Simulation summary

- product complex of the gas-phase protolysis Rh(hfac)(CO)2 + CH3CH(CH3)OH → Rh(CH3CH(CH3)O)(CO)2 + Hhfac, singlet; Hhfac: hexafluoroacetylacetone (enol), hfac: hexafluoroacetylacetonate: ωB97X-D3(BJ) Rh–O separation for the bond that undergoes scission in the reaction 3.64 Å, MBO(Rh–O) for the bond broken during the reaction 0.00, H–O separation for the bond that undergoes scission in the reaction 3.58 Å, MBO(H–O) for the bond broken during the reaction 0.00, Rh-O bond distance (bond that forms during the reaction) 1.98 Å, MBO(Rh–O) for the bond formed during the reaction 0.51
- product complex of the gas-phase ligand exchange Rh(acac)(cod) + AlCl3 → Rh(cod)Cl + Al(acac)Cl2, singlet; acac: acetylacetonate, cod: 1,5-cyclooctadiene: ωB97X-D3(BJ) Rh–O separation for the bond that undergoes scission in the reaction 4.54 Å, MBO(Rh–O) for the bond broken during the reaction 0.00, Al–Cl separation for the bond that undergoes scission in the reaction 2.34 Å, MBO(Al–Cl) for the bond broken during the reaction 0.57, Rh-Cl bond distance (bond that forms during the reaction) 2.38 Å, MBO(Rh–Cl) for the bond formed during the reaction 0.57